At the DFT (r2SCAN) level, RbLiHg2F8 (space group No. 2) shows a mean Bader effective charge Q_B of Rb of 0.93 e, a mean Bader effective charge Q_B of Li of 0.93 e, a mean Bader effective charge Q_B of Hg of 1.61 e and a mean Bader effective charge Q_B of F of -0.64 e.
According to r2SCAN + SOC, Sc4CoNi2Au (space group No. 166) has an orbital magnetic moment of cobalt with spins along c of 0.045 Bohr magnetons, an orbital magnetic moment of nickel with spins along c of 0.031 Bohr magnetons, a μ_orb of Co (spins ∥ a) of 0.044 Bohr magnetons and a μ_orb of Ni (spins ∥ a) of 0.032 Bohr magnetons.